Calculated properties

| compound | case | theory | remark | energy of the transition state relative to the neutral dangling bond alone, H2 in the gas and a hole at the valence edge of Si0.5Ge0.5 [eV] | energy of the final state relative to the neutral dangling bond alone, H2 in the gas and a hole at the valence edge of Si0.5Ge0.5 [eV] |
|---|---|---|---|---|---|
| SiO<sub>2</sub> on fully strained Si<sub>0.5</sub>Ge<sub>0.5</sub>(001) (a<sub>∥</sub> = a_Si) | Si dangling bond (backed by two Si and one Ge, a model of the Pb1 centre) near the interface, 1.0 Å into the Si0.5Ge0.5 from interface 1, total charge +1, reaction: Si-H + H in a bond of the channel → bare Si + H2 | HISS | one path at one site in one model; the same calculation in HSE06 missed its lab check | 0.96 | 0.26 |